Computed values

Within r²SCAN on HSE06 geometries, a Ge-on-N substitution (GeN) in β-N4Si3 (charge -2, spin 1/2, on the N site with 3 Si at a mean 1.74 Å, about Cs symmetry, nucleus: Si with 4 N at 1.67 to 1.74 Å, 3.05 Å from the atom with the most spin, mean of 2 alike) (remark: this charge is never the stable one) is found to have a site spin magnetisation (Voronoi-cell integration) of 0.034 electrons.

Within r²SCAN on HSE06 geometries, a F-on-O substitution (FO) in ordered Hf0.5Zr0.5O2 [Pc, no. 7] (polar orthorhombic phase, Hf and Zr in alternate (001) planes, charge 0, spin 1/2, on the O site with 1 Hf and 2 Zr at a mean 2.11 Å, about C1 symmetry, nucleus: Hf with 7 O at 2.04 to 2.27 Å, 3.49 Å from the atom with the most spin) is found to have a site spin magnetisation (Voronoi-cell integration) of 0.008 electrons.

The Au–Al complex (AuSi–AlSi) in Si (charge +1, spin 1/2, about Cs symmetry, nucleus: Si with 4 Si at 2.33 to 2.36 Å, 6.17 Å from the atom with the most spin, mean of 2 alike) was studied in DD-PBE0 on HSE06 geometries, where its site spin magnetisation (Voronoi-cell integration) equals 0.027 electrons.

P on Si's site next to a vacancy of Si in zinc-blende SiGe [F-43m] (an ordered alloy, charge 0, spin 1/2, about C1 symmetry, nucleus: P with 4 Ge at 2.38 to 2.44 Å, part of the defect, 4.58 Å from the atom with the most spin) was studied in DD-PBE0 on HSE06 geometries (remark: the ground state is unsure), where its site spin magnetisation (Voronoi-cell integration) equals 0.003 electrons.

Interstitial H in zinc-blende GaP [F-43m] (charge 0, spin 1/2, about C3v symmetry, nucleus: Ga with 4 P at 2.37 to 2.63 Å, with the most spin) was studied in PBEsol on HSE06 geometries (remark: this charge is never the stable one), where its site spin magnetisation (Voronoi-cell integration) equals 0.232 electrons.

An O-site vacancy (VO) in monoclinic HfO2 (charge -2, spin 1, on the O site with 4 Hf at a mean 2.20 Å, about C1 symmetry, nucleus: Hf with 6 O at 2.09 to 2.25 Å, 3.25 Å from the atom with the most spin) was studied in DFT-HSE06 (remark: the ground state is unsure), where its site spin magnetisation (Voronoi-cell integration) equals 0.306 electrons, its site-projected net spin of s character (PAW sphere) equals 0.002 electrons, its l = 1 component of the spin population in the atom's PAW sphere equals 0.004 electrons and its d-orbital spin population in the atom's PAW sphere equals 0.228 electrons.

Within DFT-HSE06, Cu on Si's site in alpha-quartz SiO2 [P3221] (charge -1, spin 1, about C2 symmetry, nucleus: Si with 4 O at 1.58 to 1.63 Å, 3.14 Å from the atom with the most spin, mean of 2 alike) is found to have a site spin magnetisation (Voronoi-cell integration) of 0.005 electrons, a l = 1 component of the spin population in the atom's PAW sphere of 0.001 electrons and a d-orbital spin population in the atom's PAW sphere of 0.003 electrons.

The P–F complex (PSi–FC) in 4H-CSi (4H polytype, charge +1, spin 1/2, on the hexagonal site of Si and the quasi-cubic site of C, about C1 symmetry, nucleus: P with 3 C at 1.84 to 1.87 Å, part of the defect, 3.23 Å from the atom with the most spin) was studied in DFT-HSE06, where its site spin magnetisation (Voronoi-cell integration) equals 0.083 electrons, its site-projected net spin of s character (PAW sphere) equals 0.027 electrons, its l = 1 component of the spin population in the atom's PAW sphere equals 0.038 electrons and its d-orbital spin population in the atom's PAW sphere equals 0.002 electrons.

Within DFT-HSE06, a Cr-on-Ga substitution (CrGa) in GaN (charge +1, spin 1, about C3v symmetry, nucleus: Ga with 4 N at 1.94 to 1.95 Å, 5.52 Å from the atom with the most spin, mean of 3 alike) is found to have a site spin magnetisation (Voronoi-cell integration) of 0.000 electrons.

Within PBEsol on HSE06 geometries, the H–H complex (H_i–H_i) in monoclinic O2Zr [P21/c, no. 14] (charge +1, spin 1/2, about C1 symmetry, nucleus: Zr with 7 O at 2.07 to 2.27 Å, 3.25 Å from the atom with the most spin) (remark: this charge is never the stable one) is found to have a site spin magnetisation (Voronoi-cell integration) of 0.127 electrons.

Within DD-PBE0 on HSE06 geometries, a Mg-on-Sn substitution (MgSn) in tetragonal rutile O2Sn (charge 0, spin 1, about C2v symmetry, nucleus: Sn with 6 O at 2.01 to 2.15 Å, 2.15 Å from the atom with the most spin, mean of 2 alike) is found to have a site spin magnetisation (Voronoi-cell integration) of -0.006 electrons.

The Li–F complex (LiZn–FO) in GaInO4Zn [P2/m, no. 10] (Ga and Zn ordered in rows, charge +1, spin 1/2, on the O site with 3 In and 1 Zn at a mean 2.12 Å, about Cs symmetry, nucleus: In with 6 O at 2.14 to 2.24 Å, 4.58 Å from the atom with the most spin, mean of 2 alike) was studied in DFT-HSE06, where its site spin magnetisation (Voronoi-cell integration) equals 0.000 electrons and its site-projected net spin of s character (PAW sphere) equals -0.001 electrons.

An O-site vacancy (VO) in rutile O2Ti (charge 0, spin 1, about C1 symmetry, nucleus: Ti with 6 O at 1.98 to 2.05 Å, 5.45 Å from the atom with the most spin) was studied in DD-PBE0 on HSE06 geometries, where its site spin magnetisation (Voronoi-cell integration) equals 0.582 electrons.

Within r²SCAN on HSE06 geometries, a Si-site vacancy (VSi) in zircon-type HfO4Si (charge 0, spin 1, about C1 symmetry, nucleus: O with 1 Si at 1.63 Å and 2 Hf at 2.15 to 2.23 Å, 3.28 Å from the atom with the most spin) (remark: a lower, rearranged state exists; the state is in doubt) is found to have a site spin magnetisation (Voronoi-cell integration) of 0.016 electrons.

Within PBEsol on HSE06 geometries, a La-site vacancy (VLa) in hexagonal La2O3 (charge 0, spin 1/2, about C1 symmetry, nucleus: La with 7 O at 2.27 to 2.93 Å, 4.74 Å from the atom with the most spin) (remark: a lower, rearranged state exists; the state is in doubt) is found to have a site spin magnetisation (Voronoi-cell integration) of 0.002 electrons.